Calculated properties

r2SCAN+rVV10 run on hydroxylated monoclinic HfO2(-111), with 2.3 terminal OH and 2.3 bridging OH per nm², reaction O-H* + V(NMe2)4 → O-V(NMe2)3* + HNMe2 (first ligand exchange), 1.31 nm² cell finished: length of the new V-O bond in the product = 1.79 Å
r²SCAN run on amorphous indium-gallium oxide (2:1 In:Ga), O atom (bonded to 3 In and 1 Ga; to 2 In and 1 Ga without the defect; 2.65 Å from the defect) at an O vacancy holding one H (charge -1; as H on metal; the missing O was bonded to 1 In and 2 Ga; nearest metals In at 1.7 Å, Ga at 1.9 Å, Ga at 2.4 Å, In at 3.2 Å and Ga at 3.4 Å) (remark: not checked against measurements; a learned potential made the glass; it may ionize in a larger cell; metals trap two of the electrons, and in HSE06 such forms are almost never as stable as charge +1; without the cell's charged background, about 0.2 eV higher per unit of positive charge; with the core hole its sign may differ) finished: initial-state O 1s binding-energy shift (relative to its element's mean in the defect-free film) = 0.11 eV, initial-state O 1s binding-energy shift (relative to the same atom without the defect) = 0.07 eV
r2SCAN+rVV10 run on single Cr atom adsorbed at an A-type, square-microfaceted step of Al(111) finished: energy at the step's foot relative to the terrace = -1.003 eV
r2SCAN+rVV10 run on S-covered Rh(111) at a coverage of 4.0 S atoms/nm², starting from the clean surface, 0.75 nm² slab cell (remark: from a provisional projection; r2SCAN+rVV10's magnetism here may be an artefact) finished: mean S-Rh ICOHP (added S bonded to 3 Rh, in an hcp hollow) = -3.40 eV, mean S-Rh bond order ICOBI (added S bonded to 3 Rh, in an hcp hollow) = 0.56
LDA run on polar o-Hf0.5Zr0.5O2 with 12.5% of the cations replaced by Ga and 3.12% of the O sites left vacant as compensation, (111) film, equibiaxial strain +2%, one SQS realization (Hf14Zr14Ga4O62), lowest unconstrained path found for polarization switching in 32 f.u. (remark: not checked against measurements; the polar phase is strongly distorted) finished: switching barrier = 50.7 meV per formula unit
r2SCAN+rVV10 run on Mn_4 on Si(111) terminated with 1 ML CH3, counted as one CH3 per top Si atom, lowest total energy among the structures sampled, no cluster-surface reaction (remark: this method missed its lab check; includes a change of depth between the clusters; rests on an intact structure that is metastable against reacting with the surface) finished: energy to split into adsorbed clusters of 2 and 2 atoms = 0.08 eV
r2SCAN ΔSCF on HSE06 geometries run on amorphous In3GaZn2O8 with an amorphous HfO2 overlayer, Hf atom (bonded to 6 O at 1.98 to 2.28 Å; 3.0 Å from the defect's centre; 1.7 Å into the amorphous HfO2 from the interface) at N on O's site with added H (charge +6; 1.2 Å into the amorphous In3GaZn2O8 from the interface) in a stack (remark: atoms' shifts narrowly missed their lab check; one small model of the interface; includes a wider rearrangement of the stack; atoms move off their sites; the frozen core made Hf's shifts 21% too large in test molecules) finished: core-level Hf 4f binding-energy shift (relative to the same atom without the defect) = 1.43 eV
r²SCAN run on amorphous In-Zn oxide (In:Zn = 1:3), 12 O atoms (those within 4 Å of the defect) at an O vacancy (charge +2; the missing O was bonded to 4 Zn; nearest metals Zn at 1.9 Å, Zn at 2.1 Å, Zn at 2.4 Å, Zn at 2.9 Å and Zn at 2.9 Å) (remark: not checked against measurements; a learned potential made the glass; without the cell's charged background, about 0.2 eV higher per unit of positive charge) finished: mean initial-state O 1s binding-energy shift (relative to the same atoms without the defect) = 0.16 eV
r²SCAN run on palladium in place of an molybdenum atom in amorphous MoN, averaged over sites (remark: not checked against measurements; a learned potential made the glass; sites were chosen for an easy hop of the host's atom) finished: barrier to hop into a neighbouring Mo vacancy = 0.32 eV
HSE run on zincite (ZnO), pair made of an Ag atom occupying a Zn lattice site and a Si atom occupying a Zn lattice site, charge +2, spin 1/2, about C1 symmetry, nucleus: Si with 4 O at 1.63 to 1.67 Å, part of the defect, 3.59 Å from the atom with the most spin (remark: the isotropic part lacks core polarization) finished: principal ²⁹Si hyperfine value (smallest in size) = 0.24 MHz, principal ²⁹Si hyperfine value (middle in size) = 0.29 MHz, principal ²⁹Si hyperfine value (largest in size) = -0.36 MHz
rev-vdW-DF2 run on Ni(CO) on Al/Ni-terminated NiAl(110) with 4.3 preadsorbed Al(CH3) per nm², slab cell with a surface area of 0.94 nm² finished: net Bader charge on the adsorbate = -2.27 e, work function change on adsorption = 0.60 eV, highest harmonic wavenumber of the adsorbate = 1964 cm-1
r²SCAN run on amorphous oxide with a metal composition of In:Ga:Zn = 2:3:1, O atom (bonded to 1 In, 1 Ga and 1 Zn; 1.94 Å from the defect) at interstitial H (charge +1; as a hydroxyl; nearest metals Ga at 2.5 Å, In at 2.6 Å, In at 2.6 Å, In at 2.8 Å and Zn at 3.2 Å) (remark: not checked against measurements; a learned potential made the glass; includes a lasting rearrangement of the glass; without the cell's charged background, about 0.2 eV higher per unit of positive charge; with the core hole its sign may differ) finished: initial-state O 1s binding-energy shift (relative to its element's mean in the defect-free film) = 0.10 eV, initial-state O 1s binding-energy shift (relative to the same atom without the defect) = 0.16 eV
RPBE on rescaled r2SCAN geometries run on TiSi2 (Fddd), free-standing (111) nanofilm (thickness 1.24 nm), a<b<c axis convention, 20 atomic layers, both sides ending in Si with the cut 0.28 Å above the next Si layer, ordered layer of adsorbed F (4.4 atoms/nm²) on the top surface, evaluated at 300 K for current along [10-1] (remark: not checked against measurements; for the clean film: partly reconstructed from the ideal cut) finished: ratio to the clean film's ballistic conductance (along the same crystal direction) = 0.980
r2SCAN+rVV10 run on V_O near the interface of amorphous HfO2 deposited on monolayer MoS2, molecular O2 reference state, Fermi level at Ev of the MoS2 monolayer, site bonded to 4 Hf lying 3.0 Å into amorphous HfO2 from interface 2 (remark: one site in one model; not checked against measurements) finished: formation energy (charge +1) = 4.25 eV
CCSD(T)//ωB97X-D3(BJ) run on gaseous YCl2(NMe2), name: dichloro(dimethylamido)yttrium (remark: not checked against measurements) finished: vertical ionization energy = 8.66 eV, adiabatic ionization energy = 8.01 eV, vertical electron affinity = 0.87 eV, adiabatic electron affinity = 1.07 eV, anion vertical detachment energy = 1.25 eV
r2SCAN+rVV10 run on bare (010) face of beta-Ga2O3, Si atom (in C6H16NSi; bonded to 2 H and N, and to 2 O of the surface) of reacted SiH3(NiPr2) (split into C6H16NSi (on Ga and O) and H (on Ga)), adsorbed at an areal density of 0.73/nm² (remark: the surface is metastable, as it has a lower form; other products may be lower) finished: shortest bond length Si-H = 1.47 Å, longest bond length Si-H = 1.54 Å, bond length Si-N = 2.07 Å, shortest bond length Si-O (to the surface) = 1.67 Å, longest bond length Si-O (to the surface) = 1.83 Å, height above the adsorbate-free surface's top heavy atom = 1.1 Å